Simulation summary

We ran LAK on r²SCAN geometries on an O atom (bonded to 1 Ga and 3 Zn; 3.72 Å from the defect) at an O vacancy (charge +2; the missing O was bonded to 3 Zn; nearest metals Zn at 1.8 Å, Zn at 1.9 Å, Ga at 3.0 Å, Ga at 3.1 Å and Ga at 3.2 Å) in amorphous ternary oxide containing gallium and zinc in a mole ratio of 1 to 2 (remark: such values missed their lab check; a learned potential made the glass; includes a lasting rearrangement of the glass) and found that its oxygen-17 quadrupolar coupling C_Q is -2.64 MHz. When the reaction RhCp(CO)2* → Rh(CO)2* + (Cp)* on Rh(211) precovered with 7.9 O per nm² (1.78 nm² cell) is calculated with harmonic transition-state theory on RPBE//rev-vdW-DF2 (remark: the layer rearranges into a higher form than its reference, and a lower one may exist; an adsorbate's ring lies on the surface, and has nearly left its metal; may be too fast, as any rise to the separated fragments isn't counted; the reactant is unbound in this method, so this means little), the log10 of the forward rate constant in s⁻¹ at 200 °C is 5.3, the log10 of the forward rate constant in s⁻¹ at 300 °C is 6.7 and the log10 of the forward rate constant in s⁻¹ at 400 °C is 7.7. We ran r²SCAN on an O atom (bonded to 4 In; to 3 In and 1 Ga without the defect; 2.51 Å from the defect) at interstitial H (charge -1; as a hydroxyl; nearest metals In at 2.5 Å, In at 2.5 Å, In at 2.6 Å, In at 2.8 Å and In at 3.2 Å) in amorphous ternary oxide containing indium and gallium in a mole ratio of 3 to 1 (remark: such values missed their lab check; a learned potential made the glass; metals trap two of the electrons, and in HSE06 such forms are almost never as stable as charge +1; includes a lasting rearrangement of the glass) and found that its oxygen-17 quadrupolar coupling C_Q is 1.78 MHz and its ηQ is 0.47. When an iridium interstitial defect in beta-Si3N4 [P63/m, No. 176] (charge +3, atom: N with 3 Si at 1.78 to 1.82 Å and 1 Ir at 2.27 Å, 2.3 Å from the defect) is calculated with r²SCAN, the net Bader charge on N in the ground state is -2.10 e and the change in N Bader charge relative to the perfect crystal is 0.21 e. When H_i defect in amorphous In-Ge oxide, cation ratio In:Ge = 5:1 is calculated with HSE (remark: a learned potential made the glass; not checked against measurements; leaves out levels buried in the valence band; some of its traps are shallow in r2SCAN, and may ionise in a larger cell), the site-to-site standard deviation of the filled KS defect state, q = -1, hydroxyl plus two trapped electrons is 0.29 eV. When the surface reaction PtF5_ads → PtF4_ads + F_ads on single-crystal Pt(111) is calculated with rev-vdW-DF2, the breaking Pt-F bond distance at the TS is 2.41 Å, the imaginary frequency of the transition state (magnitude, rigid slab) is 159 cm⁻¹, the transition-state net Bader charge of the adsorbate is -1.16 e and the ΔZPE‡ (forward) is -0.03 eV. We ran RPBE ΔSCF on r²SCAN+rVV10 geometries on a Si atom (in SiH3; bonded to 3 H, and to O of the surface) of the adsorbed product of the step SiH3(NiPr2) → SiH3* + NiPr2* on Mo(110), with half a layer of O in threefold hollows (2×1) (coverage 0.89 per nm²) (remark: its lab check passed, but had no case like this; the product may have lower forms) and found that its Si 2p3/2 core-level binding energy (CLBE, Fermi-level reference, aligned to one measured peak) is 101.37 eV. When an O vacancy (charge +2; 5.7 Å into the amorphous SiO2 from the interface; nearest its centre are Si at 1.6 Å, O at 1.7 Å and O at 2.1 Å) in a stack of orthorhombic Hf0.5Zr0.5O2(100) on amorphous SiO2 is calculated with PBEsol on HSE06 geometries (remark: atoms' shifts narrowly missed their lab check; one small model of the interface; the alloy is an ordered stand-in; includes a wider rearrangement of the stack), the initial-state Si 2p BE with the defect minus that without it, for one atom 1.6 Å from the defect center is 1.90 eV, the initial-state O 1s BE with the defect minus that without it, for one atom 1.7 Å from the defect center is 3.04 eV, the defect-induced initial-state O 1s binding-energy shift averaged over 2 atoms 2.1 Å from the defect center is 1.19 eV, the initial-state O 1s BE with the defect minus that without it, for one atom 2.6 Å from the defect center is 0.86 eV, the initial-state Si 2p BE with the defect minus that without it, for one atom 2.7 Å from the defect center is 1.38 eV and the initial-state O 1s BE with the defect minus that without it, for one atom 2.9 Å from the defect center is 0.43 eV. We ran r²SCAN-D4//ωB97X-D3(BJ) on the gas-phase insertion Pt(CH3)3Cp + SiF2 → Pt(SiF2CH3)(CH3)2Cp (remark: the same calculation in ωB97M-V missed its lab check on transition metals' reaction enthalpies) and found that its ΔH of reaction at 298 K is -304.4 kJ mol⁻¹. We ran r²SCAN + harmonic transition-state theory on a V_O centre in the near-interface region of the SiO2/4H-SiC(11-20) system (3.2 Å into the amorphous SiO2 from interface 1, total charge 0, reaction: Si-Si + H2 → Si-H + H-Si) (remark: one path at one site in one model; may include a change elsewhere in the stack; only H's modes are counted; no tunnelling; not checked against measurements) and found that its kH/kD for the forward reaction at 125 °C is 1.7, its kH/kD for the forward reaction at 400 °C is 1.8, its H/D KIE for the reverse step at 125 °C is 2.5 and its H/D KIE for the reverse step at 400 °C is 1.9. We ran r²SCAN on an O atom (bonded to 3 Ga; to 4 Ga without the defect; 3.52 Å from the defect) at an O vacancy (charge +2; the missing O was bonded to 2 Ga and 1 Zn; nearest metals Zn at 1.7 Å, Ga at 2.2 Å, Ga at 2.6 Å, Ga at 3.1 Å and Zn at 3.1 Å) in amorphous ternary oxide containing gallium and zinc in a mole ratio of 2 to 1 (remark: not checked against measurements; a learned potential made the glass; includes a lasting rearrangement of the glass; without the cell's charged background, about 0.2 eV higher per unit of positive charge; with the core hole its sign may differ) and found that its ΔEB(O 1s, initial state) with respect to the pristine-film O average is -0.11 eV and its defect-induced initial-state shift in the O 1s binding energy of the same atom is 0.25 eV. We ran rev-vdW-DF2 on RuF5 adsorbate on RuSi(110) in the CsCl structure, terminated by both Ru and Si, carrying 14.4 preadsorbed Si per nm² (0.97 nm² cell) (remark: this method missed its lab check on clean surfaces; an adsorbed state may be short-lived; it may split as it lands) and found that its adsorbate binding energy (negative = attractive) is -5.27 eV. When an osmium interstitial defect in vanadium nitride (V2N) [P-31m, No. 162] is calculated with PBEsol on r²SCAN geometries (remark: not checked against measurements), the heat of solution of Os from bulk osmium is 5.62 eV. When a magnesium-for-boron substitution complexed with a carbon-for-boron substitution in BN [F-43m, No. 216] (charge 0, atom: Mg with 4 N at 1.81 to 1.84 Å, part of the defect) is calculated with HSE06 ΔSCF on r²SCAN geometries (remark: such values missed their lab check, which had only other elements; the frozen core may make Mg's shifts 10 to 20% too large), the Mg 2p XPS chemical shift vs. Mg on the B site (q = -1) is 0.79 eV. When gaseous SnMe2(OMe)2 (name: dimethoxodimethyltin) is calculated with G0W0@ωB97X-D3(BJ)//ωB97X-D3(BJ) (remark: not checked against measurements), the IE of occupied level 8, numbered from the top with degenerate levels merged is 14.8 eV, the IE of occupied level 9, numbered from the top with degenerate levels merged is 14.8 eV, the IE of occupied level 10, numbered from the top with degenerate levels merged is 14.9 eV, the IE of occupied level 11, numbered from the top with degenerate levels merged is 15.3 eV, the IE of occupied level 12, numbered from the top with degenerate levels merged is 15.4 eV and the IE of occupied level 13, numbered from the top with degenerate levels merged is 16.7 eV. We ran r²SCAN+rVV10 on a C atom (bonded to 3 H and N; one of 4 alike) of intact adsorbed Zr(NEtMe)4 on bare Ir(111) (coverage 0.63 per nm²) and found that its shortest C–H bond is 1.09 Å, its maximum C–H bond length is 1.10 Å, its length of the C–N bond is 1.47 Å and its z − z(top heavy atom of the adsorbate-free surface) is 2.9 Å. When the gas-phase dissociation RhCp(vtms)⁺ → Rh(vtms)⁺ (rearranged) + Cp (vtms: vinyltrimethylsilane) is calculated with ωB97M-V//ωB97X-D3(BJ) (remark: not checked against measurements), the E_diss at 0 K is 3.63 eV. When a silicon interstitial defect in hexagonal GaN (charge +2, no free-carrier scattering, 1e20 defects/cm³, averaged over directions) is calculated with r²SCAN + T-matrix and Boltzmann transport (remark: this method missed its lab check on dopants that give free carriers; the defect's scattering is probably a little low; its structure depends on the supercell's size), the phonon thermal conductivity at room temperature including only the defect's force-constant perturbation and not its mass is 102 W/m·K. We ran r²SCAN molecular dynamics on the recoil ejection of H from the surface of Si(111) surface capped with one H per outermost atom and then modified by adding HF at an areal density of 5.2 nm⁻² (kick along the outward normal to the H atom, which has 1 H-Si bond to the surface and lies 1.44 Å below the highest atom, 1.15 nm² cell at 0 K, one trajectory after a recoil of 4.168 eV) and found that its max. H restoring force is 2.73 eV/Å, its H rise at F_max is 1.15 Å, its exit angle relative to the surface normal as the hydrogen breaks free is 74 °, its E_kin,∥(H) on clearing the surface is 0.24 eV, its slab KE as H clears the surface is 0.07 eV and its greatest atomic displacement in the substrate at the instant the recoiling H escapes is 0.91 Å. When Zr–N bond breaking by OH⁻(aq) in the ZrF3-NHZr(OH)3 cluster model of an oxidized Zr nitride surface (3 further explicit waters, etchant at 1 mol/L, hydrolysis) is calculated with LC-ωPBE-D3(BJ)/SMD//B3LYP-D4 (remark: this method missed its lab check; includes the metal's uptake of water; the metal may hold too few waters; forms with a further bridge, which can be much lower, were left out), the reactant-complex free energy at 25 °C, referenced to the free reactants is -226.0 kJ mol⁻¹. We ran PBEsol on rescaled r²SCAN geometries on Cl trapped at a vacancy in Hf [P63/mmc] (Cl next to 5 Hf) (remark: not checked against measurements) and found that its Eb of interstitial Cl to the vacancy (no ZPE, Eb > 0 for attraction) is 1.07 eV and its vacancy trap binding energy for the chlorine interstitial (attraction positive, r2SCAN ZPVE included) is 1.09 eV. When an ordered monolayer of the amine C8H19N (R-NH2 → RNH2*, R = octyl) on clean AlN(10-10) surface (4.32 molecules per nm², 2 per cell) is calculated with rev-vdW-DF2 (remark: protons moved, so the layer isn't quite the equation's product), the number of gauche dihedrals in the tail chains is 0 per cell, the average number of bonds between adsorbate and surface, Nb is 1 per molecule and the avg. bond length, adsorbate N to substrate Al is 1.83 Å. We ran r²SCAN on r²SCAN+rVV10 geometries on a surface Hf atom (bonded to 6 O, and to Cl of the adsorbate; 1.3 Å below the adsorbate-free surface's top heavy atom; one of 3 alike) beside reacted SiMe2Cl2 (split into C2H6ClSi (on Hf and O) and Cl (on Hf)) on clean (-111) face of HfO2 in the monoclinic phase (coverage 0.76 per nm²) (remark: other products may be lower) and found that its Hf Bader charge (ground state) is 2.62 e, its Bader charge on Hf in the core-hole state, including the charge of the hole is 2.74 e and its initial-state ΔBE(Hf 4f7/2) range across like atoms (max − min) is 0.43 eV. When a lanthanum-for-aluminum substitution complexed with a carbon-for-aluminum substitution in corundum (Al2O3) (charge -2, C1 symmetry, local vibrational mode: the 2nd highest of 2, mainly a stretch of O-C) is calculated with r²SCAN (remark: its lab check passed, but had no case like this), the harmonic wavenumber is 947 cm⁻¹, the harmonic vibrational wavenumber after ¹²C → ¹³C isotopic substitution of the defect's C is 933 cm⁻¹ and the harmonic wavenumber after ¹⁶O → ¹⁸O isotopic substitution of one oxygen atom 1.45 Å from the defect's carbon is 934 cm⁻¹. We ran PBE0-D3(BJ) on r²SCAN+rVV10 geometries on the reaction Y-O + NH3 → Y-NH2 + H-O of one molecule with one Y-O bond in glassy Y2Si2O7 (at the bond with the lowest transition state found) (remark: barely checked against measurements; a learned potential made the glass; probably about 0.2 eV too low, to judge by coupled cluster on molecules; the search is unsure in glasses with a metal; the attacked bond doesn't fully break) and found that its reaction barrier measured from the molecule's most stable state beside the bond is 0.62 eV. When the Si2H6* → SiH3SiH2* + H* step on Si-terminated NbSi2(10-12) at a CH3O precoverage of 7.8 nm⁻² (1.53 nm² cell) is calculated with r²SCAN+rVV10//rev-vdW-DF2 (remark: the same calculation in rev-vdW-DF2 missed its lab check on clean surfaces' barriers; the surface itself rearranges; an adsorbed state may be short-lived; the barrier may be far too high, as the top wasn't joined to the reactant; no saddle, as the path falls straight to the products), the maximum energy along the proposed path relative to the separately adsorbed products is 0.44 eV. We ran r²SCAN on AlN (wurtzite), Mg content 16.7% and Zr content 16.7% of cation sites ((0001) film at +2% biaxial strain, one quasi-random Al32Mg8Zr8N48 cell, uniform polarization reversal through the layered hexagonal structure) (remark: not checked against measurements) and found that its polarisation switching barrier is 149.1 meV per formula unit, its E_reversed − E_initial (dopants fixed in place) is -5.7 meV per formula unit and its Psp (half the switching charge along c) is 102.5 μC cm⁻². When the gas-phase ion-pair formation e⁻ + RuCpH(CO) → RuCp(CO)⁺ + H⁻ + e⁻ is calculated with CCSD(T)//ωB97X-D3(BJ) (remark: not checked against measurements; some of this molecule's thresholds have a large triples correction), the reaction threshold energy from thermochemistry at 0 K is 8.71 eV. We ran r²SCAN on platinum silicide (Pt2Si) [I4/mmm, No. 139] (in tension along [100], other stresses relaxed) and found that its tensile stress (true) at 9.7% extension is 14.2 GPa. When gaseous AlMe2(OiPr) (name: isopropoxodimethylaluminium (DMAI)) is calculated with binary-encounter-Bethe (BEB) theory on G0W0 levels//ωB97X-D3(BJ) (remark: this method missed its lab check), the peak electron-impact total ionization cross section (TICS) is 20.1 Å². We ran r²SCAN on N-doped CdTe (F-43m, 9.0×10²⁰ cm⁻³, 6.25% of Te sites substituted) (periodic array of neutral dopants, at the undoped r2SCAN+rVV10 lattice, no spin-orbit coupling) (remark: not checked against measurements) and found that its impurity potential seen by holes 0.19 eV from EV at a crystal momentum transfer of 0.68 Å⁻¹ (rms matrix element × V_cell) is 33 eV Å³. We ran HSE on a missing oxygen atom complexed with a fluorine-for-oxygen substitution in tetragonal GeO2 (charge 0, spin 1/2, about C2v symmetry, nucleus: F with 1 Ge at 1.82 Å, part of the defect, 2.18 Å from the atom with the most spin) (remark: in a test radical the isotropic part was over 25% off the all-electron value) and found that its a_iso(¹⁹F) is -23.3 MHz and its ¹⁹F dipolar hyperfine coupling T (A∥ = A_iso + 2T) is 57.6 MHz.